- system of one N2 molecule and an unsupported graphene layer with a naphthalene-like C10 unit cut out and each of the 8 rim atoms functionalized with one H, in its physisorption well: r2SCAN+rVV10 N-N bond length in the molecule 1.099 Å, largest shift in position of a sheet atom 0.11 Å, total spin magnetic moment 0.00 μB